{"formula": "SnZrSi4C2Ge4", "sg": "Pmm2, no. 25", "case": "1 + 1 superlattice", "xc": "DFT (PBEsol)", "mean bond length at the Zr site for 2-fold coordination [angstrom]": 2.165}